Computed values

We ran PBEsol (partly with r2SCAN force constants) + T-matrix and Boltzmann transport on substitutional Pt on the C site in 4H-silicon carbide in P63mc, hexagonal (4H polytype, quasi-cubic (k) C site, charge +2, no free-carrier scattering, 1e20 defects/cm³) (remark: the same calculation in r2SCAN missed its lab check on dopants that give free carriers; the defect's scattering is probably a little low; from a small supercell, whose images affect the defect strongly) and found that its mean phonon-defect scattering rate at 2 THz (force-constant perturbation only) is 0.31 ns⁻¹, its mean phonon-defect scattering rate at 3 THz (force-constant perturbation only) is 17 ns⁻¹, its mean phonon-defect scattering rate at 4 THz (force-constant perturbation only) is 17 ns⁻¹, its mean phonon-defect scattering rate at 6 THz (force-constant perturbation only) is 67 ns⁻¹, its mean phonon-defect scattering rate at 8 THz (force-constant perturbation only) is 130 ns⁻¹ and its mean phonon-defect scattering rate at 12 THz (force-constant perturbation only) is 120 ns⁻¹.